formula; case; functional; Hirshfeld charge of the lanthanum atom [e]; lowest Hirshfeld (stockholder) charge at any one chlorine centre [e]; most positive chlorine Hirshfeld atomic charge [e]; q_Hirshfeld(NHC(CH3)3) [e]
gaseous LaCl2(NHtBu); name: (tert-butylamido)dichlorolanthanum; ωB97X-D3(BJ); 0.89; -0.37; -0.36; -0.17